Simulation summary

r2SCAN meta-GGA predicts that V2CoIrSi2 in Pm has a compression modulus of 211 GPa. r2SCAN meta-GGA predicts that ScNiRhAu in Pmmm has a compression modulus of 171 GPa. r²SCAN+rVV10 predicts that C8H10Cl2O2Ru in P-1 has a compression modulus of 16 GPa. r²SCAN+rVV10 predicts that C7H6AgF3N2O2 in P-1 has a compression modulus of 20 GPa. r2SCAN meta-GGA predicts that RbTaMoO6 in Imma has a compression modulus of 122 GPa. r²SCAN+U predicts that Ruddlesden-Popper Sr3Cr2O7 has a compression modulus of 149 GPa. r2SCAN meta-GGA gives Mg3CdS4 in P-43m a compression modulus of 60 GPa. r2SCAN meta-GGA predicts that K2Zn3(SeO3)4 in C2/c has a compression modulus of 31 GPa. r2SCAN meta-GGA predicts that Hf2FeCoIr2Ga2 in P-4m2 has a compression modulus of 154 GPa. r2SCAN meta-GGA gives Li3Pd in Fm-3m a compression modulus of 38 GPa. r²SCAN+rVV10 gives AgInSe2 in R3m a compression modulus of 50 GPa. As measured, AgInSe2 (chalcopyrite, I-42d) has a bulk modulus of 42 GPa. r2SCAN meta-GGA gives Zr2TiNbN in P4/mmm a compression modulus of 164 GPa. r²SCAN+rVV10 predicts that V2MoTe6 in C2/m has a compression modulus of 32 GPa. r2SCAN meta-GGA predicts that Ga5P3Te2S in Pmm2 has a compression modulus of 60 GPa. r2SCAN meta-GGA predicts that TiCoGe in P-62m has a compression modulus of 170 GPa. r2SCAN meta-GGA gives Cu2(SO4)3 in R-3 a compression modulus of 58 GPa. r²SCAN+rVV10 gives La2AuGaTe5 in Cmc21 a compression modulus of 44 GPa. r²SCAN+U gives LaMn3Cr4O12 in Im-3 a compression modulus of 218 GPa. r2SCAN meta-GGA gives CuBS2 in I-42d a compression modulus of 123 GPa. r2SCAN meta-GGA predicts that Sr2In5Sn4 in C2/m has a compression modulus of 40 GPa. r2SCAN meta-GGA gives SrCaSn(PO4)2 in P21/m a compression modulus of 39 GPa. r2SCAN meta-GGA gives Ca2Os2O7 in C2 a compression modulus of 167 GPa. r²SCAN+rVV10 predicts that InAl2As3 in Cc has a compression modulus of 71 GPa. r2SCAN meta-GGA predicts that Sc2Rh2Ga3 in C2/m has a compression modulus of 124 GPa. r²SCAN+rVV10 gives C12H13NOS in P21 a compression modulus of 10 GPa. r2SCAN meta-GGA predicts that Zr6PtBi2 in P-62m has a compression modulus of 117 GPa. r2SCAN meta-GGA predicts that YCrSe3 in Pnma has a compression modulus of 68 GPa. r2SCAN meta-GGA predicts that Sr2PdPt3Zn4 in P-4m2 has a compression modulus of 96 GPa. r2SCAN meta-GGA gives pentavanadium octasulfide in C2/m a compression modulus of 71 GPa. r2SCAN meta-GGA gives Ca4SiN4 in P-1 a compression modulus of 100 GPa. r2SCAN meta-GGA gives Ca4LaPd5 in P4/mmm a compression modulus of 61 GPa. r2SCAN meta-GGA predicts that Sc4SnO in C2/c has a compression modulus of 81 GPa.